{"compound": "KZr10O2N9", "space_group": "#166", "method": "DFT (r2SCAN)", "formation energy [eV per atom]": -2.08}